## Cl diffusion along the Σ3 (110) twist grain boundary in bcc Mo
DFT (r2SCAN) results
remark: this method missed its lab check
relative stability of substitutional Cl (energy above the lowest-energy Cl state there): 0.00 eV
energy of the Cl–vacancy complex on Mo sites above the most stable Cl configuration there: 1.33 eV
E(Cl interstitial or interstitialcy) − E(most stable Cl state there): 1.34 eV

## grain boundary diffusion of Cl along the Σ7 (321)[-111] symmetric tilt boundary in fcc Cu
DFT (PBEsol) results
remark: the same calculation in r2SCAN missed its lab check
relative stability of substitutional Cl (energy above the lowest-energy Cl state there): 0.00 eV
energy of the Cl–vacancy complex on Cu sites above the most stable Cl configuration there: 0.05 eV
E(Cl interstitial or interstitialcy) − E(most stable Cl state there): 0.47 eV

## grain boundary diffusion of Cl along the Σ7 (321)[-111] symmetric tilt boundary in fcc Ir
DFT (r2SCAN) results
remark: this method missed its lab check
relative stability of substitutional Cl (energy above the lowest-energy Cl state there): 0.02 eV
energy of the Cl–vacancy complex on Ir sites above the most stable Cl configuration there: 0.00 eV